GGA-PBEsol predicts that Al on the Ti sublattice at the Σ5 symmetric tilt grain boundary with (210) boundary plane and [001] tilt axis in rock-salt TiN (one impurity atom per 0.80 nm²) (remark: not checked against measurements) has a segregation energy at the most stable site, relative to a substitutional site in bulk TiN (negative = favorable segregation) of -0.01 eV.